Simulation summary

Calculations on Cu₄NiPt₂Rh (I4/mmm) ((001) plane strained biaxially by -1%) with r2SCAN meta-GGA yield an atomic volume of 12.7 A^3/atom.

Calculations on AuBiTe (C2/c) ((001) plane strained biaxially by +0.8%) with PBEsol0 yield an atomic volume of 28.3 A^3/atom.

Calculations on Fe6Cu3PdMn2 (P4/mmm) with PET-OMat-S (machine-learned potential) yield an atomic volume of 11.9 A^3/atom.

Calculations on CrZnO2 (R-3m) with DFT (PBEsol) yield an atomic volume of 11.2 A^3/atom.